Computed values

PBEsol gives NiTe<sub>2</sub> (nickel ditelluride) (Pnma) a volumetric mass density of 7.97 g/cc, an energy relative to the most stable decomposition products of 18 meV/atom and a density of states at the Fermi level of 0.51 per eV per atom. Experimentally, NiTe2 (melonite, P-3m1) has a density of 7.73 g/cm³ (natural mineral, composition may vary towards NiTe).
r2SCAN predicts that Tl<sub>2</sub>AgAl<sub>3</sub>Si<sub>3</sub>O<sub>12</sub> (Cc) has an average volume per atom of 17.6 Å³/atom.
evGW0 gives intermetallic K<sub>4</sub>MgBi<sub>2</sub> (R-3m) a calculated electronic band gap of 1.33 eV.
Boltzmann equation in PET-MAD, on a structure that the potential relaxed and DFT didn't gives BaLa<sub>3</sub>BiSi<sub>3</sub>O<sub>13</sub> (P2<sub>1</sub>) (temperature: 300) an average phonon thermal conductivity at 300 K from Boltzmann transport with an ML potential of 0.81 W/m-K, a κ<sub>L</sub> along the highest-κ<sub>L</sub> direction (BTE, MLIP, 300 K) of 0.83 W/m-K, a lattice thermal conductivity along the least conductive direction at 300 K (BTE, machine-learned potential) of 0.78 W/m-K, a κ<sub>L</sub> anisotropy (max/min) at 300 K from the phonon BTE with an ML potential of 1.06, a MLIP-BTE average κ<sub>lat</sub> at 300 K with no isotope scattering of 0.81 W/m-K and a mean relative phonon linewidth at 300 K (BTE, machine-learning potential) of 4.80 %.
Boltzmann equation in the hybrid HSE06 predicts that LiPtAsO<sub>5</sub> (P-1) (temperature: 300) has an average lattice thermal conductivity at 300 K from the Boltzmann transport equation (HSE06) of 27.49 W/m-K, a κ<sub>L</sub> along the lowest-κ<sub>L</sub> direction (HSE06, 300 K) of 3.14 W/m-K, a ratio of the largest to the smallest principal lattice thermal conductivity at 300 K calculated with the HSE06 hybrid functional of 16.1, a mean relative phonon linewidth at 300 K (HSE06) of 1.1 % and a κ<sub>C</sub>/(κ<sub>P</sub> + κ<sub>C</sub>) at 300 K (phonon BTE, HSE06) of 0.98 %.
r2SCAN gives ScNb<sub>4</sub>C<sub>4</sub>N (I4/mmm) a volumetric mass density of 7.06 g/cc, an energy relative to the most stable decomposition products of 25 meV/atom, a crystal binding energy relative to isolated atoms of 7.43 eV/atom and a density of states at the Fermi level of 0.32 per eV per atom.
PBEsol predicts that Hf<sub>3</sub>CN(01-15) (R3m) has a surface energy σ of 1.91 J/m².
r2SCAN predicts that LuAg4 (I4/m) has an electrical resistivity of a square nanowire 8 nm wide at 300 K (r2SCAN) of 21.2 μΩ cm.